Simulation summary

* amorphous Ga-Zn mixed oxide with a molar Ga-to-Zn ratio of 1:2, O atom (neighbours Ga at 1.80 Å (which has 3 O), Zn at 1.87 Å (4 O), Zn at 1.91 Å (4 O); 2.91 Å from the defect) at an O vacancy (charge +1; the missing O was bonded to 2 Ga and 1 Zn; nearest metals Ga at 1.7 Å, Zn at 1.9 Å, Zn at 2.5 Å, Ga at 3.2 Å and Zn at 3.6 Å): r²SCAN (remark: not checked against measurements; a learned potential made the glass; this form is never the stable one in HSE06) ¹⁷O isotropic hyperfine coupling constant -37.6 MHz, smallest-magnitude principal component of the oxygen-17 hyperfine interaction -26.4 MHz, principal value of A(¹⁷O) with the second-largest magnitude -26.6 MHz, largest-magnitude ¹⁷O A-tensor principal component -59.8 MHz
* amorphous Ga-Zn mixed oxide with a molar Ga-to-Zn ratio of 1:1, O atom (neighbours Ga at 1.84 Å (which has 4 O), Zn at 2.05 Å (4 O), Ga at 2.06 Å (5 O), Ga at 2.29 Å (5 O); 2.44 Å from the defect) at interstitial H (charge 0; as H on metal; nearest metals Zn at 1.8 Å, Ga at 2.6 Å, Ga at 2.7 Å, Ga at 2.8 Å and Ga at 2.9 Å): HSE06 on r2SCAN geometries (remark: a learned potential made the glass; this form is never the stable one in HSE06) ¹⁷O isotropic hyperfine coupling constant -34.5 MHz, smallest-magnitude principal component of the oxygen-17 hyperfine interaction -14.8 MHz, principal value of A(¹⁷O) with the second-largest magnitude -14.8 MHz, largest-magnitude ¹⁷O A-tensor principal component -73.9 MHz
* low-density amorphous structure of InGaZnO<sub>4</sub> at 5.53 grams per cubic centimetre, O atom (neighbours Ga at 1.86 Å (which has 4 O), Zn at 1.98 Å (2 O), Zn at 2.01 Å (5 O), In at 2.30 Å (5 O); 3.09 Å from the defect) at an O vacancy (charge +1; the missing O was bonded to 2 In, 1 Ga and 1 Zn; nearest metals Zn at 1.7 Å, Ga at 1.9 Å, In at 2.3 Å, In at 2.7 Å and Zn at 3.8 Å): r²SCAN (remark: not checked against measurements; a learned potential made the glass; this form is never the stable one in HSE06) ¹⁷O isotropic hyperfine coupling constant -37.9 MHz, smallest-magnitude principal component of the oxygen-17 hyperfine interaction -26.3 MHz, principal value of A(¹⁷O) with the second-largest magnitude -26.6 MHz, largest-magnitude ¹⁷O A-tensor principal component -60.9 MHz
* amorphous In-Ga mixed oxide with a molar In-to-Ga ratio of 1:2, O atom (neighbours Ga at 1.85 Å (which has 3 O), Ga at 1.87 Å (4 O), Ga at 2.06 Å (6 O); 2.7 Å from the defect) at an O vacancy (charge +1; the missing O was bonded to 1 In and 2 Ga; nearest metals Ga at 1.5 Å, Ga at 1.9 Å, In at 2.4 Å, Ga at 3.5 Å and Ga at 3.5 Å): HSE06 on r2SCAN geometries (remark: not checked against measurements; a learned potential made the glass; this form is never the stable one in HSE06) ¹⁷O isotropic hyperfine coupling constant -27.0 MHz, smallest-magnitude principal component of the oxygen-17 hyperfine interaction -14.0 MHz, principal value of A(¹⁷O) with the second-largest magnitude -14.3 MHz, largest-magnitude ¹⁷O A-tensor principal component -52.7 MHz
* amorphous indium gallium zinc oxide with an atomic ratio of In:Ga:Zn = 3:2:1, O atom (neighbours Ga at 2.04 Å (which has 5 O), In at 2.06 Å (6 O), In at 2.15 Å (6 O), In at 2.27 Å (5 O); 2.95 Å from the defect) at an O vacancy (charge +1; the missing O was bonded to 2 In and 2 Ga; nearest metals In at 2.1 Å, Ga at 2.3 Å, In at 2.3 Å, Ga at 2.4 Å and In at 3.0 Å): LAK on r2SCAN geometries (remark: not checked against measurements; a learned potential made the glass; it may ionize in a larger cell; this form is never the stable one in HSE06) ¹⁷O isotropic hyperfine coupling constant -60.5 MHz, smallest-magnitude principal component of the oxygen-17 hyperfine interaction -54.7 MHz, principal value of A(¹⁷O) with the second-largest magnitude -55.0 MHz, largest-magnitude ¹⁷O A-tensor principal component -71.8 MHz
* amorphous indium gallium zinc oxide with an atomic ratio of In:Ga:Zn = 5:1:6, O atom (neighbours Zn at 2.02 Å (which has 4 O), In at 2.08 Å (5 O), In at 2.33 Å (4 O), In at 2.36 Å (6 O); 4.62 Å from the defect) at an O vacancy holding one H (charge 0; as H on metal; the missing O was bonded to 3 In and 1 Zn; nearest metals Zn at 1.9 Å, In at 2.5 Å, Zn at 2.6 Å, In at 2.6 Å and In at 2.8 Å): r²SCAN (remark: not checked against measurements; a learned potential made the glass; the structure isn't a minimum in HSE06; it may ionize in a larger cell; this form is never the stable one in HSE06) ¹⁷O isotropic hyperfine coupling constant -78.0 MHz, smallest-magnitude principal component of the oxygen-17 hyperfine interaction -71.0 MHz, principal value of A(¹⁷O) with the second-largest magnitude -71.0 MHz, largest-magnitude ¹⁷O A-tensor principal component -91.0 MHz
* amorphous In-Ga-Zn oxide (In:Ga:Zn = 1:1:2), O atom (neighbours Zn at 1.97 Å (which has 4 O), Zn at 2.06 Å (4 O), In at 2.16 Å (6 O), In at 2.26 Å (6 O); 3.02 Å from the defect) at an O vacancy (charge +1; the missing O was bonded to 2 In and 2 Zn; nearest metals Zn at 1.7 Å, In at 2.3 Å, In at 2.8 Å, Zn at 3.1 Å and Ga at 3.1 Å): HSE06 on r2SCAN geometries (remark: not checked against measurements; a learned potential made the glass; it may ionize in a larger cell; this form is never the stable one in HSE06) ¹⁷O isotropic hyperfine coupling constant -78.4 MHz, smallest-magnitude principal component of the oxygen-17 hyperfine interaction -69.1 MHz, principal value of A(¹⁷O) with the second-largest magnitude -69.4 MHz, largest-magnitude ¹⁷O A-tensor principal component -96.6 MHz
* amorphous Ga-Zn mixed oxide with a molar Ga-to-Zn ratio of 5:1, O atom (neighbours Ga at 1.79 Å (which has 3 O), Ga at 1.92 Å (5 O), Ga at 2.02 Å (5 O); 3.16 Å from the defect) at an O vacancy holding one H (charge 0; as H on metal; the missing O was bonded to 2 Ga and 1 Zn; nearest metals Ga at 1.8 Å, Ga at 2.0 Å, Zn at 2.4 Å, Ga at 3.1 Å and Ga at 3.1 Å): r²SCAN (remark: not checked against measurements; a learned potential made the glass; this form is never the stable one in HSE06) ¹⁷O isotropic hyperfine coupling constant -34.9 MHz, smallest-magnitude principal component of the oxygen-17 hyperfine interaction -17.5 MHz, principal value of A(¹⁷O) with the second-largest magnitude -18.1 MHz, largest-magnitude ¹⁷O A-tensor principal component -69.2 MHz
* amorphous In-Zn mixed oxide with a molar In-to-Zn ratio of 1:3, O atom (neighbours Zn at 1.98 Å (which has 3 O), Zn at 1.99 Å (5 O), Zn at 2.00 Å (5 O), Zn at 2.01 Å (4 O); 2.72 Å from the defect) at an O vacancy holding two H (charge +1; as two H on metals; the missing O was bonded to 1 In and 3 Zn; nearest metals Zn at 1.9 Å, Zn at 2.1 Å, Zn at 2.2 Å, In at 2.4 Å and Zn at 3.0 Å): LAK on r2SCAN geometries (remark: a learned potential made the glass; the structure isn't a minimum in HSE06; this form is never the stable one in HSE06) ¹⁷O isotropic hyperfine coupling constant -13.0 MHz, smallest-magnitude principal component of the oxygen-17 hyperfine interaction -1.7 MHz, principal value of A(¹⁷O) with the second-largest magnitude -1.9 MHz, largest-magnitude ¹⁷O A-tensor principal component -35.4 MHz
* amorphous In-Ga-Zn oxide (In:Ga:Zn = 1:2:1), O atom (neighbours Ga at 1.86 Å (which has 5 O), Zn at 1.96 Å (4 O), In at 2.29 Å (5 O); H at 2.18 Å; 2.18 Å from the defect) at interstitial H (charge 0; as H on metal; nearest metals Zn at 1.9 Å, Ga at 2.7 Å, Ga at 3.0 Å, Ga at 3.2 Å and Zn at 3.4 Å): LAK on r2SCAN geometries (remark: a learned potential made the glass; the structure isn't a minimum in HSE06; this form is never the stable one in HSE06) ¹⁷O isotropic hyperfine coupling constant -77.0 MHz, smallest-magnitude principal component of the oxygen-17 hyperfine interaction -49.0 MHz, principal value of A(¹⁷O) with the second-largest magnitude -49.0 MHz, largest-magnitude ¹⁷O A-tensor principal component -132 MHz
* amorphous Ga-Zn mixed oxide with a molar Ga-to-Zn ratio of 1:5, O atom (neighbours Ga at 1.82 Å (which has 4 O), Zn at 1.95 Å (3 O), Zn at 1.99 Å (4 O); 2.47 Å from the defect) at an O vacancy (charge +1; the missing O was bonded to 1 Ga and 3 Zn; nearest metals Zn at 1.4 Å, Zn at 2.1 Å, Zn at 2.2 Å, Ga at 2.3 Å and Zn at 3.4 Å): LAK on r2SCAN geometries (remark: not checked against measurements; a learned potential made the glass; this form is never the stable one in HSE06) ¹⁷O isotropic hyperfine coupling constant -29.6 MHz, smallest-magnitude principal component of the oxygen-17 hyperfine interaction -22.5 MHz, principal value of A(¹⁷O) with the second-largest magnitude -22.5 MHz, largest-magnitude ¹⁷O A-tensor principal component -43.9 MHz
* amorphous indium gallium zinc oxide with an atomic ratio of In:Ga:Zn = 2:1:2, O atom (neighbours Ga at 1.92 Å (which has 4 O), In at 2.11 Å (5 O), In at 2.21 Å (4 O); 3.25 Å from the defect) at an O vacancy (charge +1; the missing O was bonded to 3 In and 1 Zn; nearest metals In at 2.0 Å, Zn at 2.1 Å, In at 2.2 Å, In at 2.6 Å and Zn at 3.6 Å): LAK on r2SCAN geometries (remark: not checked against measurements; a learned potential made the glass; this form is never the stable one in HSE06) ¹⁷O isotropic hyperfine coupling constant -34.9 MHz, smallest-magnitude principal component of the oxygen-17 hyperfine interaction -27.7 MHz, principal value of A(¹⁷O) with the second-largest magnitude -27.8 MHz, largest-magnitude ¹⁷O A-tensor principal component -49.3 MHz